DFT results

Task: estimate the r²SCAN+rVV10 result for the (100) face of nickel gallium silicide (Ni<sub>5</sub>Ga<sub>2</sub>Si) (No. 139) (film 7.3 angstroms in thickness) (remark: doubtful: it includes the strain energy of another functional's geometry).
Answer: surface energy γ 2.0 J m⁻²

Task: estimate the DFT (LDA) result for the (010) face of Ir-Ag-Zn compound IrAg<sub>2</sub>Zn<sub>8</sub> (No. 71) (film 10.1 angstroms in thickness) (remark: doubtful).
Answer: electronic DOS in a window of about ±0.2 eV centered on the Fermi energy 0.310 states/eV per atom

Q: What does DFT-PBEsol give for the (10-10) face of hafnium nitride (HfN) (No. 194) (film 10.8 angstroms in thickness)?
A: The electronic DOS in a window of about ±0.2 eV centered on the Fermi energy is 0.375 states/eV per atom.

Q: What does DFT-r2SCAN give for Na<sub>2</sub>CN<sub>2</sub>(010) (No. 12) (film 19.8 angstroms in thickness)?
A: The IP is 4.6 eV.

Q: What does r²SCAN+D3(BJ)-ATM give for the (100) face of Sc-In-Al compound Sc<sub>5</sub>In<sub>2</sub>Al (No. 139) (film 6.7 angstroms in thickness)?
A: The electronic DOS in a window of about ±0.2 eV centered on the Fermi energy is 1.357 states/eV per atom.

Q: What does OFR2 give for a neutral In-on-P antisite (site 1 of 7) in In3Ga5P7As (Pmm2) (32-atom cell) (remark: doubtful)?
A: The total spin magnetic moment of the cell is 0.222 Bohr magnetons and the largest on-site spin moment is 0.038 Bohr magnetons.

Q: What does r²SCAN+rVV10+SOC give for the (100) face of calcium palladium gallium germanide (CaPd<sub>2</sub>GaGe) (No. 129) (film 8.3 angstroms in thickness)?
A: The workfunction is 3.9 eV.

Task: estimate the DFT-HSE06 result for the (110) surface of M-type GdTaO4 (C2/c) (14.4 Å film).
Answer: theoretical energy band gap 5.1 eV

Q: What does r²SCAN-L give for LaFeAl11 (P-1)?
A: The electronic DOS in a window of about ±0.4 eV centered on the Fermi energy is 0.461 states/eV per atom.

Task: estimate the DFT-PBEsol result for the (10-10) face of Sr-La compound SrLa<sub>2</sub> (No. 164) (film 9.8 angstroms in thickness).
Answer: theoretical energy band gap 0.0 eV

Task: estimate the HSE03 result for the Sc-Zn-Al compound Sc<sub>3</sub>Zn<sub>4</sub>Al<sub>2</sub> (No. 12).
Answer: theoretical energy band gap 0.0 eV

Task: estimate the DFT-PBEsol result for an As dopant on a Si site in ZnAg<sub>2</sub>SiO<sub>4</sub> (No. 7) (on 1 of 4 sublattice sites).
Answer: theoretical largest eigenvalue gap in the neighborhood of the Fermi level 0.278 eV and theoretical HOMO-LUMO energy gap ΔE<sub>HL</sub> 0.000 eV

Task: estimate the PET-MAD-S 1.6+D3(BJ) (machine-learned potential) result for HgCu<sub>2</sub>SiTe<sub>4</sub> (No. 31).
Answer: bulk modulus B<sub>0</sub> 55 GPa

Task: estimate the DFT-r2SCAN result for ordered Hg<sub>0.25</sub>Zn<sub>0.75</sub>S(11-20) (No. 156) (film 7.7 angstroms in thickness).
Answer: IP 6.3 eV

Q: What does DFT-r2SCAN give for zinc-blende GeC?
A: The V/N is 12 Å³/atom.

Task: estimate the DFT-PBEsol result for a neutral Au-on-Si antisite defect in neptunium gold silicide (NpAu<sub>2</sub>Si<sub>2</sub>) (No. 139) (25-atom simulation cell).
Answer: electronic DOS in a window of about ±0.4 eV centered on the Fermi energy 1.490 states/eV per atom, spin polarisation near the Fermi level 78.43 %, total spin magnetic moment of the cell 19.39 Bohr magnetons and largest on-site spin moment 3.726 Bohr magnetons